Computed values

Formula & Space group & System & Theory & Remark & Result \\
\hline
a shorted capacitor of tetragonal (P4mm) BaTiO3 (001) between O-ended RuO2(110) electrodes & - & 11 cation planes thick, ending in TiO2, rutile RuO2 strained to fit the film, abrupt single-domain model, polarity named as it started, at the interface that the polarization points toward & r2SCAN+rVV10 & not checked against measurements; the film didn't stay uniform, so its phase and any polarization are only the starting ones & number of contacts per unit area between film Ti and electrode O atoms 5.1 per nm²; shortest Ti(film)–O(electrode) distance 1.85 Å; ⟨d⟩ of Ti(film)–O(electrode) contacts 1.85 Å; number of contacts per unit area between film O and electrode Ru atoms 5.1 per nm²; shortest O(film)–Ru(electrode) distance 2.00 Å; ⟨d⟩ of O(film)–Ru(electrode) contacts 2.02 Å \\
Ru & P63/mmc & K migration by the vacancy mechanism, on Ru's site, paired with a vacancy of Ru & PBEsol on r2SCAN geometries & the same calculation in r2SCAN missed its lab check on differences between solutes & diffusion activation energy at the equilibrium vacancy concentration 4.22 eV; diffusion activation energy at constant vacancy concentration 1.18 eV \\
polar o-phase (Pca21) ZrO2 (101) film with 8 layers of metal ions and vacuum on both sides & - & P_s ∥ c, each face modified by 1 × (3 O out, 2 N in) per 37 Å² cell, faces labeled by P as cut & LDA on r2SCAN+rVV10 geometries & not checked against measurements; the film left that phase as it relaxed, and what it became depends on the search; the bare film is only metastable & energy to replace 3 O of the bare film with 2 N, using NH3 and producing H2O (negative if favored) 4.079 eV \\
amorphous InGaO_x (In/Ga = 1/5) & - & O atom (bonded to 3 Ga; 2.62 Å from the defect) at an O vacancy holding two H (charge 0; as two H on metals; the missing O was bonded to 3 Ga; nearest metals Ga at 1.9 Å, Ga at 1.9 Å, Ga at 2.1 Å, Ga at 3.1 Å and Ga at 3.6 Å) & r²SCAN & not checked against measurements; a learned potential made the glass; with the core hole its sign may differ & initial-state contribution to the O 1s binding energy shift from the average over O atoms in the defect-free film 0.06 eV; initial-state O 1s core-level binding energy shift relative to the same atom in the defect-free structure -0.07 eV \\
dissociation of adsorbed Al(CH3CH(CH2)CH3)Br into adsorbed Al(CH3CH(CH2)CH3) and an adsorbed Br atom on Al-terminated D023-ZrAl3(110) & - & - & RPBE//rev-vdW-DF2 & this method puts whole depositions too far uphill & ΔE of reaction with adsorbates at infinite separation -0.09 eV \\
S diffusion along the coincident-site Ru(0001)/TiN(111) heterointerface (Ti-terminated TiN) & - & 16:13 surface unit cells, twist angle 13.9°, in-plane strain in TiN of 0.3% and 0.3% & RPBE & the same calculation in r2SCAN missed its lab check; an idealized interface & energy of the segregated solute minus that at its most stable site in bulk Ru -1.72 eV \\
short-circuited Mo(110)/Hf0.5Zr0.5O2(001)/Mo(110) capacitor with a polar Pca2_1 film & - & 8 cation planes thick, ordered alloy, bcc Mo strained to fit the film, abrupt single-domain model, polarization counted from cubic fluorite, with Zr in place of all the outermost cations at its top interface, polarized away from the top interface & PBEsol on r2SCAN+rVV10 geometries & not checked against measurements & top-interface CBO shift from the stoichiometric-interface value 0.22 eV \\
zircon (ZrSiO4) & - & substitutional fluorine impurity at the oxygen site next to a substitutional aluminum impurity at the silicon site (F_O–Al_Si), charge -1, spin 1/2, about Cs symmetry, nucleus: O with 1 Si at 1.62 Å and 2 Zr at 2.14 to 2.27 Å, 2.27 Å from the atom with the most spin & r2SCAN on HSE06 geometries & in a test radical the isotropic part was over 25% off the all-electron value & isotropic ¹⁷O HFCC 0.83 MHz; anisotropic part b of the ¹⁷O hyperfine interaction (A∥ = a_iso + 2b) -0.36 MHz \\
bare β-Si3N4(0001) & - & C atom (bonded to N and 3 C) of intact adsorbed Ta(NtBu)(NEt2)3, coverage 0.67 per nm² & PBEsol ΔSCF on r2SCAN+rVV10 geometries & its lab check passed, but had no case like this; the surface is metastable, as it has a lower form & C 1s core-level binding energy (CLBE, from the surface's pre-adsorption vacuum level, aligned to one measured peak) 291.93 eV \\
reaction of adsorbed Cp with adsorbed atomic O to form adsorbed cyclo[CCHCHCHCH] and adsorbed OH on Pt(111) & - & - & harmonic transition-state theory on optB88-vdW//rev-vdW-DF2 & the same calculation in rev-vdW-DF2 missed its lab check on barriers & log10 of the forward rate constant in s⁻¹ at 200 °C, per site at unit coverages -3.3; log10 of the forward rate constant in s⁻¹ at 300 °C, per site at unit coverages -0.4; log10 of the forward rate constant in s⁻¹ at 400 °C, per site at unit coverages 1.7; log₁₀(k_−1/s⁻¹), reverse step, per site with θ = 1 for each reacting adsorbate, T = 300 °C 6.4 \\
zinc blende GaN with Sr on 8.33% of the cation sites and Ge on 8.33% of the cation sites & - & stress-free, one quasi-random Ga40Sr4Ge4N48 cell & HSE06 on r2SCAN+rVV10 geometries & not checked against measurements & VBM relative to wurtzite, aligned at the anions 0.10 eV; conduction band minimum relative to that of the wurtzite phase, anion-aligned -0.10 eV \\
TiSi2 & Fddd & added P atom, having taken the site of one Si, which it pushed off, with a the shortest axis and c the longest & r2SCAN + defect scattering theory & not checked against measurements; a host atom left its site as it relaxed; probably only metastable against splitting into two defects & isotropic average of the dilute-limit defect resistivity per at.% 11.0 μΩ cm per at.%; dilute-limit defect resistivity per at.% for current along a 9.33 μΩ cm per at.%; specific residual resistivity along the b axis (dilute limit) 12.3 μΩ cm per at.%; residual resistivity increase per at.% of defects along [001], dilute limit 11.4 μΩ cm per at.% \\
MgO & No. 225 & substitutional osmium impurity at the magnesium site (Os_Mg), charge +1, spin 1/2, about D4h symmetry, nucleus: Os with 6 O at 2.07 to 2.14 Å, part of the defect and with the most spin & HSE06 & transition-metal guests' couplings missed their lab check; much of the isotropic part may be the PAW potential's error; the PAW potential made test molecules' isotropic parts too large; the orbital term is left out, and may be large; the isotropic part lacks core polarization; in a test radical the isotropic part was over 25% off the all-electron value & smallest-magnitude principal value of the ¹⁸⁹Os hyperfine tensor -252 MHz; principal value of A(¹⁸⁹Os) of intermediate magnitude -252 MHz; largest-magnitude principal value of A(¹⁸⁹Os) -510 MHz \\
reaction Ni(CH2CHCH2)(Cp)* → Ni(Cp)* + CH2CHCH2* on Ni-terminated δ-Ni2Si(100) (axes b < a < c) precovered with 4.8 I per nm² & - & cell cross-section 1.05 nm^2 & r2SCAN+rVV10//rev-vdW-DF2 & the same calculation in rev-vdW-DF2 missed its lab check on clean surfaces' barriers; a lower path may have been missed; DFT didn't follow the whole path & activation energy from the adsorbed reactant 0.98 eV; transition-state energy referenced to the vapour-phase reactant 0.00 eV \\
amorphous InGaZnO4 with 6.9 OH per nm² & - & band of the W-F stretch of F bonded to W (mixed with the bend of OH bonded to Ga and W; the higher in wavenumber of 2 such; one mode per cell) at the reacting site after the step O-H* + WF6 → O-WF5* + HF, 1.2 nm² cell & PBEsol & such values missed their lab check in r2SCAN+rVV10; one small patch, and a learned potential made the glass; the product may have lower forms & harmonic wavenumber 658 cm-1 \\
the aqueous cleavage of the In-N bond of InF2(H2O)-NHIn(OH)2(H2O) (a cluster model of InN) by OH⁻ & - & 3 further explicit waters, etchant at 1 mol/L, hydrolysis & PBE0-D3(BJ)/SMD//B3LYP-D4 & this method missed its lab check; the metal has fewer neighbors than in many solids, so may react far more easily than its film; the metal may hold too few waters; ωB97M-V's barriers on metals are below measured ones; forms with a further bridge, which can be much lower, were left out & largest free energy barrier at 25 °C measured from the reactants or any preceding minimum 63.3 kJ mol⁻¹; log10 k (Eyring, per bond, k in s⁻¹, 25 °C, 1 M etchant) 1.7 \\